First-principles data

compound; space group; case; theory; remark; formation energy [eV]
Au2Ag; Pnma, #62; neutral antisite gold on the silver sublattice (Au_Ag), 24-atom cell, Au-rich; DFT (r2SCAN); -; -0.05
Ga2AlAs2Sb; Pm; neutral Ga vacancy (site 4 of 4), 24-atom cell, from the pure elements; WC; doubtful: it includes the strain energy of another functional's geometry; 2.04
IrPdNi2Si2; P4mm, #99; neutral antisite palladium on the silicon sublattice (Pd_Si) (next to 1 Ir, 4 Ni and 4 Pd), 24-atom cell, from the pure elements; DFT (PBEsol); -; 3.86
InGa7Se4S4; Pm, #6; neutral sulfur monovacancy (V_S) (site 2 of 4), 32-atom cell, from the pure elements; r2SCAN+D3(BJ); -; 3.56
La4RhPd; P4/mcc, #124; neutral oxygen interstitial defect (O_i), 24-atom cell, from the pure elements; N12; doubtful: it includes the strain energy of another functional's geometry; -4.81
Ga3AlNAs3; Pm; neutral Ga vacancy (site 3 of 3), 32-atom cell, from the pure elements; DFT-LDA; doubtful: it includes the strain energy of another functional's geometry; 2.37
Ti6FeGe2; P-62m, #189; neutral germanium monovacancy (V_Ge), 27-atom cell, from the pure elements; hybrid DFT (HSE06); doubtful: it includes the strain energy of another functional's geometry; 3.83
NbWMo2; Fm-3m, #225; neutral niobium monovacancy (V_Nb), 32-atom cell, from the pure elements; DFT (r2SCAN); -; 4.40
Y2Ge2Bi; P4/mbm; neutral Y-on-Bi antisite, 30-atom cell, from the pure elements; hybrid DFT (HSE06); doubtful: it includes the strain energy of another functional's geometry; -1.32
Fe5Co2Ni; Pm, #6; neutral antisite nickel on the iron sublattice (Ni_Fe) (next to 1 Co, 5 Fe and 2 Ni), 32-atom cell, from the pure elements; DFT (r2SCAN); -; 0.11
Rb2AgBr3Cl; Amm2, #38; neutral chlorine monovacancy (V_Cl), 28-atom cell, from the pure elements; MS-PBEl; doubtful: it includes the strain energy of another functional's geometry; 0.86
Ti2FeIr; Fm-3m, #225; neutral iridium monovacancy (V_Ir), 32-atom cell, from the pure elements; SevenNet-0 (machine-learned potential); -; 2.47
HfNb5C3N3; P3m1; neutral N vacancy (site 1 of 3), 48-atom cell, from the pure elements; vdW-DF3-opt1; doubtful: it includes the strain energy of another functional's geometry; 3.33
InAl5P2As4; P1, #1; neutral arsenic monovacancy (V_As) (site 3 of 4), 24-atom cell, from the pure elements; DFT-LDA; doubtful: it includes the strain energy of another functional's geometry; 3.58
La2Pd4GaAs3; P-4m2, #115; neutral boron interstitial defect (B_i), 30-atom cell, from the pure elements; PET-MAD-S 1.6 (machine-learned potential); -; 2.21
MgCd4Se2Te3; Cm, #8; neutral antisite tellurium on the cadmium sublattice (Te_Cd) (site 4 of 4), 30-atom cell, from the pure elements; DFT (r2SCAN); -; 2.67
In7GaTe8; C2, #5; neutral indium monovacancy (V_In) (site 4 of 5), 32-atom cell, from the pure elements; DFT (r2SCAN); doubtful: it includes the strain energy of another functional's geometry; 0.08
ScTi4Rh5; P4/mmm, #123; neutral titanium monovacancy (V_Ti) (14-fold site), 40-atom cell, from the pure elements; DFT (PBEsol); -; 1.87
Ta3Nb2TiC6; P1; neutral C interstitial, 24-atom cell, from the pure elements; DFT (r2SCAN); -; 5.26
CsGeBrI2; P1, #1; neutral bromine self-interstitial (Br_i), 30-atom cell, from the pure elements; DFT (PBEsol); doubtful; 0.02
Ti3Ir2Si3; Cmcm, #63; neutral titanium monovacancy (V_Ti) (10-fold site), 48-atom cell, from the pure elements; PET-OMat-S (machine-learned potential); -; 3.10
Zr5Ti3N4; Pmm2, #25; neutral nitrogen monovacancy (V_N) (site 3 of 4), 36-atom cell, from the pure elements; hybrid DFT (HSE06); doubtful: it includes the strain energy of another functional's geometry; 4.24
Sc4PdGa3; Pmm2, #25; neutral carbon interstitial defect (C_i), 32-atom cell, from the pure elements; hybrid DFT (HSE06); doubtful: it includes the strain energy of another functional's geometry; -0.07
InGaAl4P6; P3m1, #156; neutral aluminum monovacancy (V_Al) (site 2 of 4), 36-atom cell, from the pure elements; DFT (r2SCAN); -; 5.44